Relaxed structures from a DFT study of these cases:
- a Si dangling bond (backed by three Si) with B in place of the Si near the interface of HfO2 on Si(001)
- a Si dangling bond (backed by three Si) near the interface of HfO2 on Si(001)

They can include metastable forms and reference structures, such as a clean host or a free molecule. Learned potentials proposed many of the starting structures, and made any amorphous part.

A periodic cell (BH3Hf39O90Si103, charge -2), relaxed in r2SCAN:
236
Lattice="10.8885 0 0 0 10.8885 0 -0.3885 -0.5417 31.6355" pbc="T T T"
O 1.245 9.266 0.158
O 1.119 4.073 0.27
Si 7.565 8.293 0.383
Si 0.118 10.438 0.413
Si 2.369 3.038 0.539
Si 5.351 10.699 0.46
B 7.274 3.075 0.641
Si 5.985 4.662 0.664
Si 10.74 5.059 0.668
Si 2.318 8.147 0.688
Si 8.976 3.806 1.626
Si 1.191 1.266 1.669
Si 6.582 1.481 1.665
Si 9.257 9.434 1.665
Si 6.622 6.651 1.835
Si 3.982 4.06 1.873
Si 3.877 9.447 1.86
Si 1.059 6.649 1.956
Si 7.926 -0.003 3.01
Si 10.57 2.589 2.997
Si 2.504 -0.037 3.16
Si 5.179 2.571 3.214
Si 2.559 5.373 3.223
Si 8.039 5.355 3.18
Si 5.244 8.037 3.165
Si 10.571 8.098 3.168
Si 1.098 3.956 4.428
Si 6.612 9.483 4.436
Si 9.304 1.259 4.47
Si 6.583 4.003 4.491
Si 1.103 9.469 4.486
Si 3.827 1.275 4.595
Si 3.866 6.748 4.581
Si 9.313 6.724 4.582
Si 7.959 2.644 5.845
Si 5.246 -0.093 5.868
Si 10.647 -0.073 5.872
Si 2.444 2.652 5.883
Si 5.237 5.357 5.892
Si 10.714 5.354 5.866
Si 2.477 8.12 5.88
Si 7.936 8.127 5.864
Si 1.111 1.293 7.246
Si 6.601 1.285 7.236
Si 3.845 4.009 7.247
Si 9.326 4.007 7.214
Si 6.59 6.757 7.231
Si 3.87 9.458 7.232
Si 1.157 6.724 7.259
Si 9.3 9.457 7.255
Si 2.512 -0.055 8.576
Si 7.952 -0.065 8.631
Si 5.231 2.648 8.601
Si 10.668 2.667 8.61
Si 2.522 5.381 8.641
Si 7.978 5.395 8.561
Si 5.218 8.094 8.602
Si 10.67 8.093 8.612
Si 6.618 4.051 9.926
Si 1.175 9.469 9.946
Si 3.852 1.289 9.97
Si 9.323 1.317 9.98
Si 1.144 4.011 9.998
Si 3.899 6.74 10.002
Si 9.318 6.722 9.982
Si 6.566 9.456 9.983
Si 5.199 -0.062 11.348
Si 10.728 -0.036 11.306
Si 7.982 2.725 11.308
Si 5.278 5.369 11.345
Si 2.532 8.126 11.332
Si 7.918 8.062 11.328
Si 2.515 2.649 11.361
Si 10.692 5.385 11.371
Si 6.558 1.402 12.602
Si 9.327 9.468 12.564
Si 3.91 4.006 12.699
Si 1.213 6.749 12.698
Si 1.169 1.298 12.766
Si 9.335 4.036 12.764
Si 6.599 6.704 12.779
Si 3.856 9.461 12.762
Si 7.97 0.026 13.794
Si 10.669 8.131 13.944
Si -0.147 2.708 14.144
Si 5.253 2.677 14.112
Si 2.625 5.397 14.07
Si 5.203 8.068 14.122
Si 2.524 -0.05 14.174
Si 7.978 5.356 14.186
Si 6.67 9.575 15.146
Si 9.23 1.3 15.291
Si 9.452 6.751 15.405
Si 1.101 9.404 15.421
Si 3.95 1.286 15.548
Si 1.294 4.077 15.496
Si 6.575 4.013 15.592
Si 3.906 6.705 15.62
Si 8.111 8.339 16.437
Si 1.973 7.603 16.65
Si 10.322 10.595 16.57
Si 5.546 -0.023 16.744
Si 0.325 5.849 16.714
Si 7.674 2.287 16.768
Si 2.901 2.95 16.869
Si 5.13 5.198 17.105
O 9.174 9.481 17.208
O 6.63 1.103 17.315
O 6.982 7.649 17.342
O 4.016 4.006 17.552
O 10.593 0.416 18.033
H 8.374 2.835 17.957
O 5.009 9.894 17.97
H 2.173 8.027 18.055
O 2.313 2.301 18.243
O -0.018 5.411 18.231
O 5.712 5.759 18.531
Hf 5.984 8.013 19.049
Hf 9.236 10.245 19.336
O 7.729 8.992 19.413
Hf 1.011 1.416 19.481
O 3.926 7.92 19.605
O 1.697 10.315 19.564
Hf 3.706 10.035 19.735
O 10.586 2.856 19.793
O 8.102 0.924 19.897
O 4.361 1.098 19.931
O 8.599 6.161 19.871
Hf 10.139 4.877 19.999
O 6.006 3.04 20.068
Hf 3.971 3.203 20.262
O 10.126 8.766 20.342
O 2.514 4.598 20.505
Hf 6.859 4.974 20.485
O 5.521 9.76 20.642
O 8.535 3.797 20.698
O 6.534 7.136 20.748
O 10.504 0.397 20.802
Hf 6.271 0.925 20.805
O 2.116 2.012 21.07
O 4.847 5.089 21.091
Hf 3.378 6.658 21.184
Hf 8.389 7.879 21.204
Hf 9.238 2.026 21.416
Hf 0.889 9.616 21.51
O 0.376 5.318 21.566
O 1.56 7.683 21.601
O 2.985 10.103 21.657
O 7.681 9.92 21.893
O 7.346 1.954 22.22
O 4.071 2.918 22.273
Hf 1.695 3.858 22.316
O 9.18 6.404 22.445
O 4.464 7.713 22.369
O 6.941 4.984 22.526
O -0.193 2.864 22.571
O 5.265 0.502 22.662
Hf 3.219 0.895 22.793
Hf 5.733 9.173 22.811
O 10.255 8.793 22.902
O 3.068 5.473 22.969
Hf 0.208 6.811 23.038
O 1.134 -0.166 23.261
Hf 5.053 4.577 23.275
O 7.45 8.002 23.262
O 9.267 0.811 23.433
O 2.072 2.319 23.702
Hf 8.666 9.794 23.756
Hf 0.246 1.535 24.127
O 0.904 5.088 24.09
Hf 7.891 6.046 24.062
Hf 6.841 1.526 24.157
O 6.01 3.275 24.409
O 1.695 7.779 24.367
O 6.739 10.397 24.417
O 3.354 -0.183 24.535
O 5.787 6.042 24.547
O 5.017 8.668 24.802
O 9.984 6.708 24.867
Hf 2.663 6.04 25.014
O 3.732 4.302 25.148
O 8.601 4.466 25.257
Hf 1.705 9.622 25.315
O 0.305 2.92 25.564
O 5.203 1.374 25.669
O 8.89 9.674 25.741
O 0.774 0.456 25.811
O 8.03 1.555 25.823
Hf -0.308 4.87 25.819
O 7.711 7.107 25.859
Hf 4.798 10.331 26.004
Hf 5.737 7.316 26.136
Hf 4.455 3.038 26.481
O 3.721 6.913 26.513
O 1.478 5.732 26.602
Hf 9.465 7.834 26.613
O 0.393 8.775 26.73
O 3.071 9.579 26.831
Hf 7.88 3.33 26.928
O 6.028 4.213 26.933
O 6.266 9.238 27.094
Hf 8.061 -0.101 27.404
Hf 0.543 1.887 27.398
O 2.571 2.743 27.37
O 9.864 3.454 27.388
O 9.955 6.064 27.541
O 9.878 0.563 27.887
O 4.585 0.346 28.05
O 7.203 1.74 28.131
O 6.168 6.774 28.129
Hf 2.494 6.778 28.217
O 8.974 8.963 28.244
O 1.489 0.294 28.58
O 3.785 5.318 28.691
Hf -0.005 9.778 28.73
O 4.806 2.963 28.772
O 7.92 4.39 28.756
Hf 5.95 4.923 28.946
Hf 3.181 10.05 28.915
O 1.659 8.546 29.04
O 0.611 3.048 29.108
Hf 10.2 4.704 29.06
O 4.277 8.352 29.143
Hf 2.591 3.669 29.192
O 1.313 5.443 29.218
Hf 6.286 8.502 29.238
O 6.967 -0.441 29.256
Hf 5.791 1.258 29.464
O 7.42 7.313 30.467
O 10.229 10.276 30.527
O 4.395 -0.113 30.635
O 2.768 2.421 30.739
O 5.419 4.811 30.822
O 9.81 5.17 30.918
H 2.598 6.953 31.16
O 6.007 8.94 31.549

A periodic cell (BH3Hf39O90Si103, charge -1, net moment 1 μB), relaxed in r2SCAN:
236
Lattice="10.8885 0 0 0 10.8885 0 -0.3885 -0.5417 31.6355" pbc="T T T"
O 1.302 9.33 0.155
O 1.142 4.107 0.289
Si 7.599 8.344 0.388
Si 0.141 10.469 0.411
Si 5.368 10.734 0.43
Si 2.386 3.061 0.553
Si 6.013 4.746 0.746
Si 10.782 5.115 0.671
Si 2.362 8.2 0.692
B 7.364 3.223 1.016
Si 1.21 1.301 1.685
Si 6.621 1.481 1.703
Si 9.295 9.461 1.681
Si 9.105 3.915 1.817
Si 4 4.093 1.888
Si 6.661 6.727 1.866
Si 3.916 9.499 1.872
Si 1.098 6.703 1.956
Si 7.973 0.012 3.041
Si 10.651 2.615 3.086
Si 2.533 0.002 3.173
Si 5.22 2.625 3.235
Si 2.587 5.418 3.235
Si 5.268 8.092 3.194
Si 10.609 8.135 3.186
Si 8.055 5.451 3.269
Si 9.332 1.289 4.506
Si 1.16 3.999 4.478
Si 6.61 4.05 4.535
Si 1.137 9.506 4.505
Si 6.648 9.516 4.471
Si 3.868 1.307 4.604
Si 3.893 6.787 4.6
Si 9.363 6.792 4.639
Si 5.276 -0.059 5.891
Si 10.675 -0.046 5.899
Si 2.499 2.685 5.914
Si 7.984 2.677 5.875
Si 5.255 5.397 5.925
Si 10.748 5.387 5.9
Si 2.502 8.152 5.901
Si 7.967 8.171 5.91
Si 9.354 4.037 7.239
Si 1.145 1.321 7.262
Si 6.625 1.317 7.263
Si 3.878 4.043 7.285
Si 1.188 6.758 7.288
Si 6.616 6.789 7.258
Si 3.896 9.488 7.252
Si 9.331 9.495 7.294
Si 2.535 -0.032 8.596
Si 5.257 2.675 8.631
Si 10.696 2.692 8.627
Si 8 5.42 8.584
Si 5.24 8.123 8.624
Si 10.694 8.118 8.64
Si 7.973 -0.034 8.658
Si 2.543 5.407 8.67
Si 3.871 1.312 9.989
Si 9.348 1.343 9.999
Si 1.164 4.034 10.019
Si 6.643 4.074 9.951
Si 9.338 6.744 10.004
Si 3.922 6.766 10.023
Si 1.198 9.492 9.968
Si 6.585 9.481 10.004
Si 10.745 -0.016 11.324
Si 8.002 2.744 11.329
Si 7.932 8.079 11.346
Si 5.212 -0.044 11.366
Si 2.529 2.667 11.38
Si 5.294 5.387 11.364
Si 10.706 5.401 11.391
Si 2.549 8.143 11.351
Si 6.569 1.419 12.615
Si 9.341 9.485 12.576
Si 3.924 4.024 12.715
Si 1.227 6.763 12.714
Si 1.181 1.315 12.783
Si 9.35 4.052 12.783
Si 6.612 6.72 12.796
Si 3.869 9.477 12.779
Si 7.976 0.037 13.802
Si 10.677 8.141 13.953
Si 5.26 2.688 14.126
Si 2.634 5.407 14.087
Si 5.209 8.077 14.134
Si 2.531 -0.038 14.187
Si -0.138 2.719 14.161
Si 7.986 5.364 14.2
Si 6.674 9.586 15.15
Si 9.231 1.31 15.299
Si 9.459 6.759 15.412
Si 1.108 9.412 15.428
Si 1.301 4.085 15.513
Si 3.953 1.295 15.562
Si 6.584 4.017 15.603
Si 3.912 6.716 15.634
Si 8.106 8.338 16.435
Si 10.319 10.596 16.563
Si 5.546 -0.022 16.75
Si 0.329 5.858 16.723
Si 1.974 7.612 16.659
Si 7.674 2.286 16.782
Si 2.903 2.955 16.889
Si 5.135 5.199 17.107
O 9.171 9.48 17.205
O 6.629 1.102 17.328
O 6.974 7.647 17.335
O 4.021 4.012 17.568
O 10.582 0.419 18.027
H 8.376 2.83 17.972
O 4.999 9.887 17.967
H 2.163 8.045 18.063
O -0.022 5.412 18.237
O 2.336 2.314 18.281
O 5.723 5.752 18.536
Hf 5.971 7.996 19.042
Hf 9.223 10.227 19.318
O 7.713 8.978 19.413
Hf 0.992 1.397 19.47
O 1.671 10.294 19.549
O 3.905 7.889 19.588
Hf 3.677 10.001 19.714
O 10.569 2.838 19.788
O 8.081 0.897 19.89
O 4.331 1.064 19.934
O 8.578 6.146 19.86
O 5.975 3.014 20.046
Hf 10.116 4.858 19.986
Hf 3.941 3.171 20.225
O 10.109 8.744 20.322
O 2.482 4.563 20.495
Hf 6.83 4.954 20.46
O 5.49 9.727 20.63
O 8.506 3.775 20.674
O 6.515 7.122 20.749
O 10.483 0.377 20.791
Hf 6.245 0.895 20.787
O 2.086 1.974 21.073
O 4.816 5.062 21.066
Hf 3.34 6.621 21.155
Hf 8.377 7.85 21.187
Hf 9.209 2.007 21.396
Hf 0.86 9.585 21.491
O 0.351 5.284 21.559
O 1.525 7.652 21.591
O 2.954 10.07 21.642
O 7.631 9.898 21.895
O 7.312 1.936 22.199
O 4.043 2.887 22.251
Hf 1.67 3.819 22.303
O 4.427 7.673 22.343
O 9.149 6.362 22.431
O 6.907 4.949 22.506
O -0.221 2.831 22.564
O 5.241 0.473 22.651
Hf 3.195 0.867 22.761
Hf 5.702 9.122 22.776
O 10.203 8.752 22.878
O 3.04 5.443 22.95
Hf 0.173 6.775 23.022
Hf 5.021 4.54 23.242
O 1.088 -0.22 23.258
O 7.421 7.967 23.253
O 9.226 0.775 23.417
O 2.045 2.271 23.693
Hf 8.627 9.759 23.737
Hf 7.852 6.011 24.038
Hf 0.213 1.493 24.103
Hf 6.792 1.488 24.118
O 0.876 5.053 24.08
O 5.98 3.242 24.402
O 1.656 7.739 24.36
O 6.676 10.354 24.43
O 3.313 -0.246 24.503
O 5.749 5.995 24.531
O 4.975 8.59 24.773
O 9.949 6.669 24.856
Hf 2.631 6.004 24.987
O 3.682 4.255 25.112
O 8.563 4.426 25.232
Hf 1.663 9.584 25.292
O 0.265 2.877 25.546
O 5.145 1.331 25.621
O 8.852 9.627 25.725
O 0.735 0.416 25.8
O 7.992 1.511 25.792
Hf 10.539 4.824 25.797
O 7.671 7.055 25.851
Hf 4.781 10.27 25.923
Hf 5.698 7.259 26.125
Hf 4.402 2.996 26.428
O 3.691 6.831 26.521
O 1.439 5.684 26.583
Hf 9.424 7.785 26.597
O 0.349 8.735 26.728
O 3.05 9.503 26.802
Hf 7.828 3.288 26.878
O 5.97 4.178 26.909
O 6.224 9.191 27.072
O 2.519 2.708 27.348
Hf 8.018 -0.134 27.354
Hf 0.497 1.843 27.373
O 9.809 3.397 27.365
O 9.91 6.01 27.527
O 9.83 0.515 27.875
O 4.508 0.313 27.967
O 7.118 1.703 28.07
O 6.145 6.726 28.132
Hf 2.412 6.698 28.187
O 8.917 8.917 28.233
O 1.447 0.236 28.557
O 4.734 2.937 28.74
O 7.87 4.325 28.738
Hf -0.063 9.74 28.716
O 3.727 5.298 28.761
Hf 5.897 4.87 28.914
Hf 3.124 9.949 28.854
Hf 10.123 4.641 29.042
O 1.627 8.483 29.015
O 0.551 2.988 29.103
O 6.92 -0.459 29.212
Hf 2.527 3.625 29.175
O 1.239 5.383 29.196
O 4.306 8.358 29.185
Hf 6.308 8.467 29.213
Hf 5.64 1.168 29.315
O 7.447 7.333 30.485
O 10.21 10.261 30.526
O 4.385 -0.095 30.61
O 2.759 2.42 30.744
O 5.533 4.675 30.823
O 9.777 5.127 30.916
H 2.632 6.991 31.166
O 6.042 8.986 31.557

A periodic cell (BH3Hf39O90Si103, charge +1, net moment 1 μB), relaxed in r2SCAN:
236
Lattice="10.8885 0 0 0 10.8885 0 -0.3885 -0.5417 31.6355" pbc="T T T"
O 1.34 9.367 0.144
O 1.124 4.113 0.331
Si 7.63 8.405 0.396
Si 0.159 10.485 0.392
Si 5.389 10.784 0.421
Si 2.382 3.076 0.553
Si 10.794 5.162 0.655
Si 2.398 8.234 0.67
Si 6.014 4.788 0.787
B 7.387 3.297 1.289
Si 1.223 1.317 1.681
Si 9.334 9.484 1.692
Si 6.663 1.482 1.758
Si 9.172 3.975 1.929
Si 3.999 4.12 1.888
Si 1.124 6.742 1.941
Si 6.673 6.784 1.857
Si 3.944 9.536 1.863
Si 8.024 0.021 3.072
Si 10.708 2.624 3.128
Si 2.556 0.03 3.168
Si 2.598 5.454 3.235
Si 5.282 8.132 3.199
Si 10.641 8.165 3.192
Si 5.251 2.703 3.258
Si 8.038 5.519 3.308
Si 9.359 1.317 4.528
Si 1.199 4.028 4.494
Si 1.164 9.538 4.509
Si 6.675 9.535 4.483
Si 3.909 1.324 4.594
Si 6.624 4.107 4.583
Si 3.908 6.822 4.598
Si 9.399 6.829 4.651
Si 5.306 -0.038 5.9
Si 10.702 -0.022 5.916
Si 2.545 2.711 5.918
Si 8.005 2.705 5.894
Si 10.771 5.407 5.912
Si 2.521 8.18 5.91
Si 7.992 8.196 5.927
Si 5.258 5.445 5.955
Si 9.375 4.064 7.248
Si 1.179 1.347 7.26
Si 6.644 1.342 7.27
Si 3.897 4.07 7.299
Si 1.206 6.784 7.291
Si 6.637 6.821 7.272
Si 3.917 9.512 7.254
Si 9.354 9.521 7.303
Si 2.555 -0.011 8.607
Si 5.275 2.699 8.646
Si 10.721 2.713 8.632
Si 8.015 5.442 8.599
Si 5.258 8.152 8.638
Si 7.99 -0.01 8.671
Si 2.554 5.429 8.684
Si 10.712 8.139 8.654
Si 3.887 1.335 9.993
Si 9.369 1.365 9.997
Si 1.178 4.055 10.025
Si 6.658 4.095 9.957
Si 3.937 6.788 10.023
Si 9.354 6.766 10.009
Si 1.214 9.513 9.971
Si 6.601 9.505 10.011
Si -0.131 0.002 11.333
Si 8.018 2.762 11.339
Si 5.223 -0.024 11.379
Si 2.542 2.685 11.394
Si 5.305 5.406 11.373
Si 10.716 5.418 11.404
Si 7.943 8.099 11.359
Si 2.56 8.16 11.36
Si 6.581 1.437 12.615
Si 9.357 9.5 12.578
Si 3.938 4.04 12.716
Si 1.242 6.775 12.715
Si 1.192 1.33 12.787
Si 9.361 4.068 12.787
Si 6.623 6.735 12.799
Si 3.877 9.493 12.779
Si 7.986 0.051 13.816
Si 10.687 8.152 13.962
Si 5.273 2.702 14.137
Si 2.644 5.418 14.101
Si 5.211 8.088 14.141
Si 2.537 -0.027 14.194
Si -0.134 2.731 14.169
Si 7.989 5.374 14.211
Si 6.667 9.601 15.142
Si 9.234 1.33 15.306
Si 9.462 6.77 15.408
Si 1.115 9.423 15.432
Si 1.3 4.096 15.509
Si 3.958 1.31 15.551
Si 6.592 4.028 15.61
Si 3.918 6.731 15.64
Si 8.096 8.347 16.444
Si 10.317 10.603 16.564
Si 0.331 5.871 16.732
Si 1.981 7.627 16.668
Si 5.543 -0.015 16.759
Si 7.676 2.297 16.802
Si 2.9 2.962 16.895
Si 5.136 5.206 17.112
O 9.164 9.487 17.19
O 6.629 1.108 17.322
O 6.955 7.65 17.319
O 4.017 4.022 17.55
O 10.576 0.42 18.024
H 8.372 2.838 17.994
O 4.987 9.888 17.952
H 2.169 8.059 18.069
O -0.018 5.409 18.234
O 2.335 2.307 18.274
O 5.724 5.752 18.536
Hf 5.965 7.986 19.054
Hf 9.222 10.22 19.316
O 7.715 8.964 19.4
Hf 0.989 1.39 19.472
O 1.659 10.282 19.535
O 3.898 7.872 19.575
Hf 3.661 9.984 19.705
O 10.564 2.828 19.781
O 8.567 6.133 19.842
O 8.075 0.886 19.878
O 4.326 1.044 19.927
O 5.972 3.001 20.023
Hf 10.106 4.845 19.983
Hf 3.943 3.151 20.233
O 10.11 8.728 20.302
O 2.477 4.538 20.491
Hf 6.825 4.937 20.456
O 5.484 9.7 20.608
O 8.5 3.763 20.671
O 10.476 0.365 20.784
Hf 6.239 0.868 20.774
O 6.513 7.113 20.756
O 2.086 1.955 21.072
O 4.811 5.041 21.062
Hf 3.324 6.596 21.142
Hf 8.384 7.835 21.176
Hf 9.196 1.993 21.39
Hf 0.85 9.563 21.477
O 0.346 5.265 21.551
O 1.514 7.632 21.583
O 2.942 10.051 21.629
O 7.618 9.883 21.881
O 7.291 1.923 22.182
O 4.057 2.853 22.254
Hf 1.657 3.799 22.297
O 4.41 7.652 22.325
O 9.137 6.335 22.412
O 6.898 4.923 22.501
O 5.234 0.438 22.639
O -0.229 2.813 22.555
Hf 3.188 0.843 22.752
Hf 5.694 9.086 22.753
O 3.034 5.421 22.939
O 10.178 8.726 22.852
Hf 0.159 6.754 23.009
Hf 5.015 4.514 23.237
O 7.417 7.951 23.248
O 1.067 -0.258 23.256
O 9.211 0.759 23.395
O 2.035 2.242 23.684
Hf 8.614 9.743 23.721
Hf 7.835 5.997 24.019
Hf 0.2 1.466 24.086
Hf 6.765 1.468 24.092
O 0.866 5.032 24.067
O 5.997 3.237 24.427
O 1.636 7.713 24.355
O 6.656 10.331 24.433
O 3.291 -0.288 24.487
O 5.728 5.977 24.518
O 9.931 6.651 24.842
O 4.961 8.546 24.756
Hf 2.621 5.981 24.967
O 3.663 4.225 25.085
O 8.551 4.408 25.2
Hf 1.641 9.559 25.27
O 0.242 2.851 25.528
O 5.106 1.308 25.565
O 8.846 9.602 25.709
O 0.715 0.389 25.791
O 7.979 1.489 25.763
Hf 10.519 4.796 25.771
O 7.648 7.016 25.853
Hf 4.782 10.239 25.874
Hf 5.676 7.225 26.118
Hf 4.371 2.965 26.397
O 3.675 6.775 26.532
O 1.42 5.639 26.563
Hf 9.399 7.758 26.581
O 0.329 8.709 26.735
Hf 7.79 3.283 26.821
O 3.048 9.442 26.778
O 5.924 4.179 26.901
O 6.217 9.169 27.05
Hf 7.999 -0.135 27.309
O 2.478 2.692 27.32
O 9.77 3.362 27.341
Hf 0.47 1.819 27.35
O 9.895 5.979 27.509
O 4.469 0.302 27.902
O 9.808 0.483 27.864
O 7.074 1.709 28.015
O 6.117 6.707 28.144
Hf 2.343 6.641 28.158
O 8.877 8.886 28.224
O 1.427 0.202 28.545
O 4.673 2.93 28.695
O 7.844 4.316 28.701
Hf -0.088 9.714 28.691
O 3.69 5.306 28.834
Hf 3.102 9.898 28.784
Hf 5.863 4.842 28.885
Hf 10.064 4.6 29.012
O 1.632 8.437 28.996
O 0.51 2.954 29.093
Hf 2.487 3.603 29.149
O 6.91 -0.436 29.175
Hf 5.581 1.152 29.23
O 1.186 5.342 29.183
Hf 6.367 8.474 29.172
O 4.387 8.451 29.272
O 7.46 7.363 30.509
O 10.195 10.245 30.516
O 4.427 0.002 30.64
O 2.737 2.442 30.746
O 5.659 4.443 30.817
O 9.736 5.091 30.908
H 2.666 7.012 31.154
O 6.112 9.078 31.613

A periodic cell (BH3Hf39O90Si103, charge +2), relaxed in r2SCAN:
236
Lattice="10.8885 0 0 0 10.8885 0 -0.3885 -0.5417 31.6355" pbc="T T T"
O 6.514 9.637 0
O 1.342 9.374 0.148
O 1.121 4.117 0.343
Si 7.633 8.415 0.397
Si 0.158 10.489 0.385
Si 5.398 10.798 0.423
Si 2.381 3.082 0.55
Si 10.791 5.169 0.649
Si 2.403 8.241 0.663
Si 6.017 4.79 0.784
B 7.389 3.304 1.295
Si 1.221 1.323 1.676
Si 9.336 9.491 1.693
Si 6.663 1.492 1.767
Si 9.171 3.983 1.929
Si 4 4.122 1.887
Si 1.125 6.749 1.933
Si 6.673 6.79 1.852
Si 3.946 9.546 1.857
Si 8.026 0.026 3.076
Si 10.709 2.628 3.126
Si 2.555 0.036 3.164
Si 2.595 5.458 3.23
Si 5.282 8.139 3.195
Si 10.641 8.171 3.19
Si 5.25 2.71 3.264
Si 8.033 5.524 3.309
Si 9.361 1.322 4.524
Si 1.198 4.032 4.487
Si 1.165 9.542 4.501
Si 6.675 9.54 4.479
Si 3.907 1.329 4.589
Si 6.624 4.112 4.584
Si 3.909 6.825 4.588
Si 9.399 6.834 4.644
Si 5.305 -0.033 5.9
Si 10.704 -0.018 5.918
Si 2.542 2.716 5.918
Si 8.005 2.71 5.897
Si 10.77 5.41 5.912
Si 2.52 8.185 5.909
Si 7.99 8.201 5.927
Si 5.255 5.452 5.957
Si 9.376 4.067 7.245
Si 3.918 9.515 7.247
Si 6.644 1.345 7.266
Si 1.18 1.35 7.255
Si 3.896 4.074 7.292
Si 1.206 6.787 7.283
Si 6.638 6.825 7.267
Si 9.354 9.525 7.297
Si 2.554 -0.009 8.61
Si 5.274 2.703 8.646
Si 10.721 2.717 8.634
Si 8.014 5.446 8.601
Si 5.258 8.157 8.64
Si 7.988 -0.006 8.674
Si 2.553 5.433 8.685
Si 10.712 8.143 8.655
Si 3.887 1.339 9.987
Si 9.37 1.368 9.993
Si 1.179 4.057 10.021
Si 6.656 4.098 9.953
Si 3.936 6.79 10.016
Si 9.354 6.77 10.004
Si 1.212 9.516 9.968
Si 6.602 9.508 10.008
Si -0.134 0.005 11.337
Si 8.015 2.766 11.341
Si 5.222 -0.021 11.383
Si 2.542 2.687 11.399
Si 5.304 5.41 11.375
Si 10.715 5.421 11.408
Si 7.943 8.102 11.365
Si 2.558 8.162 11.361
Si 6.58 1.44 12.61
Si 9.359 9.499 12.578
Si 3.94 4.043 12.712
Si 1.244 6.774 12.711
Si 1.191 1.331 12.785
Si 9.36 4.07 12.784
Si 6.624 6.737 12.797
Si 3.875 9.496 12.774
Si 7.986 0.053 13.827
Si 10.689 8.154 13.97
Si 5.277 2.706 14.142
Si 2.644 5.419 14.107
Si 5.208 8.09 14.145
Si 2.535 -0.027 14.197
Si -0.138 2.731 14.171
Si 7.986 5.375 14.217
Si 6.657 9.606 15.138
Si 9.232 1.337 15.312
Si 9.458 6.771 15.405
Si 1.115 9.425 15.436
Si 3.957 1.313 15.537
Si 1.292 4.098 15.5
Si 6.591 4.031 15.612
Si 3.916 6.735 15.64
Si 8.086 8.35 16.457
Si 10.313 -0.282 16.572
Si 0.329 5.875 16.742
Si 1.982 7.633 16.675
Si 5.538 -0.011 16.767
Si 7.675 2.303 16.815
Si 2.892 2.962 16.895
Si 5.131 5.209 17.118
O 9.157 9.488 17.182
O 6.624 1.113 17.315
O 6.938 7.649 17.31
O 4.009 4.025 17.528
O 4.976 9.889 17.943
O 10.572 0.417 18.027
H 8.366 2.842 18.009
H 2.177 8.064 18.075
O -0.016 5.403 18.235
O 2.322 2.291 18.254
O 5.717 5.75 18.538
Hf 5.962 7.98 19.071
Hf 9.222 10.218 19.325
O 7.719 8.955 19.39
Hf 0.991 1.388 19.483
O 1.656 10.278 19.532
O 3.896 7.867 19.573
Hf 3.657 9.981 19.712
O 10.563 2.825 19.779
O 8.565 6.124 19.835
O 8.075 0.885 19.875
O 4.333 1.037 19.925
O 5.98 2.999 20.018
Hf 10.104 4.84 19.992
Hf 3.957 3.144 20.262
O 10.113 8.721 20.299
O 2.485 4.528 20.495
Hf 6.83 4.927 20.469
O 5.488 9.686 20.598
O 8.505 3.758 20.685
O 10.477 0.361 20.786
Hf 6.242 0.851 20.777
O 6.517 7.106 20.762
O 2.095 1.95 21.074
O 4.816 5.032 21.073
Hf 3.323 6.587 21.147
Hf 8.391 7.831 21.178
Hf 9.196 1.985 21.399
Hf 0.85 9.555 21.48
O 0.351 5.262 21.55
O 1.517 7.626 21.584
O 2.942 10.045 21.629
O 7.623 9.879 21.872
O 7.287 1.914 22.183
O 4.074 2.837 22.27
Hf 1.654 3.795 22.303
O 4.41 7.647 22.324
O 9.139 6.327 22.406
O 6.903 4.913 22.508
O 5.233 0.417 22.637
O -0.227 2.808 22.555
Hf 3.189 0.831 22.762
O 10.177 8.72 22.846
Hf 5.696 9.076 22.757
O 3.036 5.414 22.941
Hf 0.159 6.75 23.01
O 7.423 7.95 23.246
O 1.069 -0.264 23.256
Hf 5.021 4.508 23.25
O 9.215 0.755 23.387
O 2.036 2.237 23.684
Hf 8.616 9.742 23.72
Hf 7.839 5.995 24.02
Hf 0.201 1.46 24.088
Hf 6.763 1.465 24.095
O 0.866 5.027 24.065
O 6.012 3.24 24.446
O 1.634 7.707 24.355
O 6.662 10.326 24.434
O 3.288 -0.299 24.49
O 5.729 5.977 24.516
O 9.93 6.647 24.838
O 4.964 8.543 24.753
Hf 2.622 5.976 24.967
O 3.666 4.22 25.086
O 8.554 4.406 25.195
Hf 1.639 9.552 25.272
O 0.243 2.846 25.529
O 5.098 1.304 25.551
O 8.856 9.599 25.705
O 0.714 0.382 25.792
O 7.985 1.486 25.756
Hf 10.518 4.79 25.769
O 7.648 7.012 25.854
Hf 4.784 10.235 25.873
Hf 5.675 7.221 26.119
Hf 4.371 2.96 26.398
O 3.673 6.772 26.531
O 1.419 5.631 26.56
Hf 9.398 7.753 26.58
O 0.333 8.7 26.742
Hf 7.783 3.285 26.81
O 3.051 9.433 26.778
O 5.918 4.185 26.902
O 6.22 9.169 27.046
Hf 8.001 -0.133 27.301
O 2.476 2.69 27.318
O 9.764 3.357 27.338
Hf 0.469 1.816 27.351
O 9.895 5.973 27.505
O 4.467 0.305 27.896
O 9.808 0.478 27.864
O 7.068 1.71 27.999
O 6.113 6.71 28.145
Hf 2.33 6.635 28.152
O 8.873 8.882 28.222
O 1.426 0.198 28.547
O 4.669 2.933 28.694
O 7.84 4.316 28.697
Hf -0.088 9.71 28.687
O 3.684 5.309 28.836
Hf 3.102 9.894 28.776
Hf 5.859 4.844 28.881
Hf 10.055 4.594 29.006
O 1.637 8.433 29
O 0.507 2.952 29.093
Hf 2.484 3.604 29.144
O 6.915 -0.43 29.171
Hf 5.582 1.155 29.221
O 1.179 5.339 29.183
Hf 6.383 8.479 29.162
O 4.408 8.478 29.292
O 7.465 7.373 30.514
O 10.188 10.243 30.514
O 4.443 0.028 30.653
O 2.734 2.448 30.747
O 5.66 4.438 30.817
O 9.728 5.09 30.906
H 2.672 7.017 31.152
